Simulation summary

Task: estimate the r²SCAN result for O interstitial in amorphous Ga-Zn-O (Ga:Zn = 1:1) (at a site where it rests at charge 0 as a peroxide ion, with O bonded to Ga at 1.94 Å, Zn at 2.05 Å, Zn at 2.06 Å, and O bonded to Zn at 1.95 Å, Zn at 2.33 Å, Zn at 2.41 Å) (remark: a learned potential made the glass; not checked against measurements, and a related check on crystals missed; the RPA puts such levels lower in energy; one site in one model).
Answer: (0/2-) transition level below the conduction band 1.06 eV

Q: What does rev-vdW-DF2//r2SCAN+rVV10 give for the reaction In* + 3 HCl(g) + en(g) → In vacancy holding 3 H + InCl3(en)(g) (en = ethylenediamine) at a top In atom (originally bonded to 5 O) on clean bixbyite In2O3(111) (simulation cell with a 1.78 nm² cross-section parallel to the surface) (remark: not checked against measurements; the last uptake includes an O atom's return to its site)?
A: The ΔE_rxn per atom removed (overall reaction) is -2.95 eV.

Q: What does r²SCAN give for an O atom (bonded to 1 In, 1 Ga and 1 Zn; 2.65 Å from the defect) at an O vacancy (charge 0; the missing O was bonded to 1 In and 2 Ga; nearest metals Ga at 1.5 Å, In at 1.7 Å, Ga at 2.5 Å, Zn at 3.3 Å and In at 3.4 Å) in amorphous InGaZnO4 with a low mass density of 5.53 g cm⁻³ (remark: not checked against measurements; a learned potential made the glass; with the core hole its sign may differ)?
A: The initial-state O 1s core-level shift (CLS) from the mean O binding energy in the defect-free film is 0.00 eV and the initial-state O 1s core-level binding energy shift relative to the same atom in the defect-free structure is 0.14 eV.

Task: estimate the PBE0-D3(BJ)/SMD//B3LYP-D4 result for the oxidation of the Si-Ge bond in the SiGe cluster model Si(SiH3)2(OH)-GeH3 by aqueous peracetic acid (3 more waters included explicitly, 1 mol dm⁻³ etchant, oxidation proceeds stepwise) (remark: this method missed its lab check).
Answer: G(reactant complex) − G(separated reactants) at 25 °C 15.4 kJ/mol, ΔG_TS1 vs. isolated reactants (Si–O bond making plus 2 H transfers, T = 25 °C) 76.9 kJ/mol, relative Gibbs energy of the intermediate adduct (25 °C, separated reactants taken as zero) 69.9 kJ/mol, TS2 free energy at 25 °C referenced to infinitely separated reactants (Ge-O bond making, Si-Ge and O-O bond breaking) 79.8 kJ/mol and free energy of the product complex with respect to the isolated reactants at 25 °C -416.7 kJ/mol

Q: What does rev-vdW-DF2 give for Co(Me-amd) adsorbed on Co(0001) (Me-amd: N,N'-dimethylacetamidinate)?
A: The shortest Co-Co bond length at the adsorbate/surface interface is 2.19 Å, the shortest N-Co distance (adsorbate N, surface Co) is 1.99 Å, the maximum C-N bond length within the adsorbate is 1.48 Å, the intramolecular C–C bond length of the adsorbed species is 1.51 Å and the Co–N bond length in the adsorbate is 1.98 Å.

Task: estimate the r2SCAN-D4//ωB97X-D3(BJ) result for gaseous cyclohexanone (remark: this method's mean absolute error is over its lab check's limit).
Answer: ionisation energy (vertical) 8.81 eV

Task: estimate the HSE06 result for the hydrogen-vacancy pair (H_{i}–Vac_{Al}) in aluminum nitride (charge +1, spin 3/2, about Cs symmetry, nucleus: Al with 4 N at 1.87 to 1.89 Å, 1.89 Å from the atom with the most spin) (remark: a state with opposed spins is lower; the ground state is unsure; the isotropic part lacks core polarization).
Answer: ²⁷Al principal hyperfine constant Aii (smallest in magnitude) -8.80 MHz, ²⁷Al principal hyperfine constant Aii (middle in magnitude) -9.87 MHz and largest-magnitude principal value of the ²⁷Al hyperfine tensor -10.0 MHz

Q: What does r²SCAN give for wurtzite ZnO with 25% Be on the cation sublattice ((0001) film, equibiaxial strain -1%, one SQS realization, cell contents Zn36Be12O48) (remark: not checked against measurements)?
A: The piezoelectrically stiffened longitudinal sound velocity along the c axis is 6.89 km/s.

Q: What does rev-vdW-DF2//PBE0-D3(BJ) give for the gas-phase reaction Nb(CH3)3Cl2 → Nb(CH3)2Cl2 + CH3 (remark: not checked against measurements)?
A: The ΔH_298K of reaction is 213.6 kJ/mol.

Q: What does r2SCAN on r2SCAN+rVV10 geometries give for N in place of O at the 180° domain wall on (010) in polar orthorhombic (Pca21) HfO2 (with the tetragonal pattern reversed and the polar layers in register, which is locally Pbca, at +1% biaxial strain across the polar axis, charge -1, defect at (0.25, 0.25, 0.25) of the non-polar parent's cell, 4-fold O site, one defect per 53 Å² of wall) (remark: not checked against measurements; uncorrected for its images' field, which can attract the wall)?
A: The domain-wall binding energy of the defect (positive = bound) is 0.029 eV and the abs(ΔE) between the two domains is 0.000 eV.

Q: What does r2SCAN+rVV10 give for the reaction Si-N + NH3 → Si-NH2 + H-N of one molecule with one Si-N bond in amorphous Hf2Si2O5N2 (at one 1.69 Å bond picked as typical, with the attacked Si bonded to 2 O and 2 N, and the leaving N to 3 Si at angles of 120° and 151° to the bond, in the product) (remark: a learned potential made the glass; other bonds change too; the attacked bond doesn't fully break)?
A: The Bader charge on Si at the site of attack is 3.17 e, the AIM charge on the departing nitrogen atom is -2.02 e, the q_Bader(N of the molecule) is -1.72 e and the atoms-in-molecules (AIM) net charge of the transferred hydrogen is 0.44 e.

Q: What does r2SCAN+rVV10 give for a free-standing (011) slab of polar orthorhombic (Pca21) HfO2 with 8 cation layers (polar axis along c, 2 H2O adsorbed on each surface and 1 H⁺ transferred from the positive to the negative surface per 37 Å² cell) (remark: not checked against measurements; sensitive to the arrangement of H)?
A: The vacuum level of the positively polarized surface relative to the negatively polarized surface is 1.37 eV.

Task: estimate the RPBE//r2SCAN+rVV10 result for the etch step *TiCl2 + *Cl → TiCl3(g) (the Ti is an adatom, and takes Cl from the terrace) on Ti(0001) with 5.1×10¹⁴ Cl/cm² on its terrace (simulation cell with a 1.19 nm² cross-section parallel to the surface) (remark: not checked against measurements; its electronic state is in doubt; r2SCAN+rVV10's magnetism here may be an artefact; the product is barely a minimum).
Answer: reaction energy to the adsorbed products, before desorption 0.29 eV

Q: What does optB88-vdW//rev-vdW-DF2 give for MoH2Cp2 adsorbed on Mo(110) precovered with 11.4 NH per nm² (1.75 nm² of surface per periodic cell) (remark: the same calculation in rev-vdW-DF2 missed its lab check on clean surfaces; it may split as it lands; an adsorbed state may be short-lived; it binds differently on the clean surface)?
A: The change in adsorption energy relative to the clean surface (positive = weaker binding) is 1.87 eV.

Q: What does rev-vdW-DF2 give for the reaction Ti(C2H5)Cl3* → Ti(C2H4)Cl3* + H* on Al-terminated Al3Ti(110) (remark: this method missed its lab check; the program warned about an electronic state; further bonds break past the saddle)?
A: The barrier height from the adsorbed reactant to the transition state is 0.91 eV.

Q: What does rev-vdW-DF2//r2SCAN+rVV10 give for the reaction 1/2 I2(g) → I(surface) on I/Al(111) with 3.6 I atoms nm⁻² adsorbed on the originally clean surface (simulation cell with a 0.83 nm² cross-section parallel to the surface) (remark: r2SCAN+rVV10 missed its lab check)?
A: The mean energy change of the reaction on going from zero to this coverage is -1.40 eV and the average reaction energy from 1.2 per nm² to this coverage is -1.41 eV.

Task: estimate the ωB97X-D3(BJ) result for gaseous Ta(CH2Ph)Cl4⁻ (doublet, anion of: (benzyl)tetrachlorotantalum).
Answer: lowest Hirshfeld spin population (Nα − Nβ) on one Cl atom 0.00 and maximum Hirshfeld Nα − Nβ on one Cl atom 0.06

Task: estimate the HSE06 on r2SCAN geometries result for a Zn atom (bonded to 4 O; 3.75 Å from the defect) at an O vacancy holding one H (charge -1; as H on metal; the missing O was bonded to 1 In, 1 Ga and 1 Zn; nearest metals In at 1.7 Å, In at 2.0 Å, In at 2.3 Å, Zn at 2.3 Å and Zn at 3.7 Å) in amorphous phase of In-Ga-Zn-O with 5:1:6 cation stoichiometry (remark: such values missed their lab check; a learned potential made the glass; the structure isn't a minimum in HSE06; metals trap two of the electrons, and in HSE06 such forms are almost never as stable as charge +1).
Answer: C_Q(⁶⁷Zn) -15.5 MHz

Task: estimate the r2SCAN+rVV10 result for Ca-doped polar orthorhombic Hf0.5Zr0.5O2 (Pca2₁) with Ca on 3.12% of cation sites and charge-compensating vacancies on 1.56% of O sites (Zr16Hf15CaO63 SQS (one configuration), (001) film, in-plane strain -2% biaxial, single domain, long axis labelled 1, polarization axis labelled 3 with its sense taken from the fluorite parent) (remark: not checked against measurements; functionals disagree widely).
Answer: clamped-film piezoelectric coefficient d33,f along the film normal -1.96 pm/V

Task: estimate the PBEsol result for the amorphous phase of Al3Ta (from a melt-quench simulation) (remark: a learned potential made the glass).
Answer: min. Ta–Ta NN distance 2.56 Å, closest Ta···Al contact 2.58 Å and min. Al–Al NN distance 2.50 Å

Task: estimate the r2SCAN+rVV10 result for Ir adatom on free-standing O-doped 1H-MoS2 monolayer (one upper-face S replaced by O) (TS for passing through the sheet).
Answer: E_def(sheet) 7.16 eV

Q: What does r2SCAN-D4//ωB97X-D3(BJ) give for the gas-phase dissociative ionization e⁻ + BMe(OMe) → BMe⁺ + OCH3 + 2 e⁻ (remark: not checked against measurements)?
A: The thermodynamic energy threshold E_thr at 0 K is 13.22 eV.

Q: What does B2GP-PLYP-D3(BJ)//ωB97X-D3(BJ) give for the electron-impact fragmentation of CoOI2 gas into a rearranged CoOI⁺ cation and the atomic anion I⁻ (remark: not checked against measurements; a ground state's spin is unsure)?
A: The thermodynamic energy threshold E_thr at 0 K is 7.57 eV.

Task: estimate the r2SCAN + a Boltzmann size-effect model result for Pd5ZnP (space group P4/mmm, No. 123) ((111)-oriented single crystal, current in the (111) plane at 90° to [1-10], completely diffuse boundary scattering at the surfaces) (remark: not checked against measurements; its bulk resistivity comes from a calculation that missed its lab check).
Answer: thin-film resistivity at 295 K and 5 nm thickness 23.3 uOhm cm, thin-film resistivity at 295 K and 10 nm thickness 17.3 uOhm cm and thin-film resistivity at 295 K and 20 nm thickness 14.1 uOhm cm